Formula	System	Functional	Remark	D_0 [eV]
gas-phase dissociation ZnMe(OMe) → Zn(OMe) + CH3	-	ωB97M-V//ωB97X-D3(BJ)	not checked against measurements	3.26
gas-phase dissociation CF3CH2 → CH2=CF2 + F	parent molecule: 2,2,2-trifluoroethyl radical	CCSD(T)//ωB97X-D3(BJ)	not checked against measurements	2.61
CHFBrI → CFBrI + H (gas phase)	-	r²SCAN-D4//ωB97X-D3(BJ)	not checked against measurements	3.80
gas-phase Ge(NCO)4 fragmentation yielding Ge(NCO)3 and NCO	-	r²SCAN-D4//ωB97X-D3(BJ)	not checked against measurements	3.86
gas-phase Co(CO)(NO)(PH3) fragmentation yielding Co(NO)(PH3) and CO	-	CCSD(T)//ωB97X-D3(BJ)	not checked against measurements; some of this molecule's thresholds have a large triples correction	1.81
the gas-phase dissociation Me2SO2 → CH3SO2 + CH3	parent molecule: dimethyl sulfone	r²SCAN-D4//ωB97X-D3(BJ)	not checked against measurements	2.68
ReOCl2 → ReCl2 + O (gas phase)	-	ωB97M-V//ωB97X-D3(BJ)	not checked against measurements	6.45
the gas-phase dissociation InMeI → InI + CH3	-	PBE0-D3(BJ)//ωB97X-D3(BJ)	not checked against measurements	0.69
gas-phase dissociation MoCp2Br → MoCp2 + Br	-	PBE0-D3(BJ)//ωB97X-D3(BJ)	not checked against measurements	2.94
gas-phase dissociation Ru(iPrCp) → Ru + iPrCp	-	B2GP-PLYP-D3(BJ)//ωB97X-D3(BJ)	not checked against measurements; an atom's spin-orbit lowering may be too small	3.46
RhOI2 → RhOI + I (gas phase)	-	B2GP-PLYP-D3(BJ)//ωB97X-D3(BJ)	not checked against measurements	2.17
gas-phase Zn(SiCl3)Cl fragmentation yielding ZnCl and SiCl3	-	B2GP-PLYP-D3(BJ)//ωB97X-D3(BJ)	not checked against measurements	3.03
gas-phase dissociation Y(EtCp) → Y + EtCp	-	PBE0-D3(BJ)//ωB97X-D3(BJ)	not checked against measurements; a ground state's spin is unsure; an atom's spin-orbit lowering may be too small	3.90
WBr6 → WBr5 + Br (gas phase)	-	B2GP-PLYP-D3(BJ)//ωB97X-D3(BJ)	not checked against measurements	1.69
gas-phase dissociation TaF4(OiPr) → TaF4 + OiPr	-	PBE0-D3(BJ)//ωB97X-D3(BJ)	not checked against measurements	4.60
the gas-phase dissociation GeH2(PMe3) → GeH2 + PMe3	-	B2GP-PLYP-D3(BJ)//ωB97X-D3(BJ)	not checked against measurements	1.54